Calculated properties

Task: estimate the DFT-r2SCAN result for Cu6RhF12 (space group R-3).
Answer: elastic constant (C11) 141 GPa, elastic constant (C12) 92.5 GPa, elastic constant (C13) 59.8 GPa, elastic constant (C33) 76.0 GPa, elastic constant (C44) 21.3 GPa and elastic constant (C14) -3.5 GPa

Task: estimate the DFT-r2SCAN result for Dy₄Rh₇Ge₆ (space group Im3̄m).
Answer: elastic constant (C11) 243 GPa, elastic constant (C12) 99.1 GPa and elastic constant (C44) 94.3 GPa

Q: What does DFT-r2SCAN give for CuInO(PO₄) (space group Pnma)?
A: The elastic constant (C11) is 179 GPa, the elastic constant (C12) is 95.1 GPa, the elastic constant (C13) is 116 GPa, the elastic constant (C22) is 270 GPa, the elastic constant (C23) is 110 GPa and the elastic constant (C33) is 223 GPa.

Q: What does DFT-r2SCAN give for La₂CoRu₃ (space group R3̄m) (remark: elastically unstable)?
A: The elastic constant (C11) is 154 GPa, the elastic constant (C12) is 154 GPa, the elastic constant (C13) is 95.4 GPa, the elastic constant (C33) is 169 GPa, the elastic constant (C44) is 20.8 GPa and the elastic constant (C14) is 6.1 GPa.

Task: estimate the r²SCAN+rVV10 result for SrNiSb (space group P6₃/mmc).
Answer: elastic constant (C11) 124 GPa, elastic constant (C12) 63.9 GPa, elastic constant (C13) 36.3 GPa, elastic constant (C33) 79.5 GPa and elastic constant (C44) 32.3 GPa

Q: What does r²SCAN+U give for SrLaMnO4 (space group Cmcm)?
A: The elastic constant (C44) is 79.4 GPa, the elastic constant (C55) is 91.7 GPa and the elastic constant (C66) is 81.7 GPa.

Q: What does DFT-r2SCAN give for BaLaZnNbO6 (space group P1)?
A: The elastic constant (C11) is 260 GPa, the elastic constant (C12) is 114 GPa, the elastic constant (C13) is 95.4 GPa, the elastic constant (C22) is 229 GPa, the elastic constant (C23) is 93.5 GPa and the elastic constant (C33) is 237 GPa.

Task: estimate the r²SCAN+rVV10 result for ordered Sr₃As₀.₅P₁.₅ (space group P2₁/c).
Answer: elastic constant (C44) 17.4 GPa, elastic constant (C55) 15.3 GPa, elastic constant (C66) 13.1 GPa, elastic constant (C15) -0.5 GPa, elastic constant (C25) 2.5 GPa and elastic constant (C35) -3.1 GPa

Q: What does DFT-r2SCAN give for V₂CAs MAX phase?
A: The elastic constant (C11) is 353 GPa, the elastic constant (C12) is 125 GPa, the elastic constant (C13) is 157 GPa, the elastic constant (C33) is 359 GPa and the elastic constant (C44) is 173 GPa.

Task: estimate the DFT-r2SCAN result for V₇P₄ (space group C2/m).
Answer: elastic constant (C46) 15.0 GPa

Task: estimate the DFT-r2SCAN result for ScZrPtCu (space group F-43m).
Answer: elastic constant (C11) 181 GPa, elastic constant (C12) 115 GPa and elastic constant (C44) 36.5 GPa

Q: What does r²SCAN+rVV10 give for CsBSe₃ (space group P2₁/c)?
A: The elastic constant (C11) is 25.4 GPa, the elastic constant (C12) is 10.5 GPa, the elastic constant (C13) is 11.8 GPa, the elastic constant (C22) is 32.2 GPa, the elastic constant (C23) is 7.9 GPa and the elastic constant (C33) is 53.1 GPa.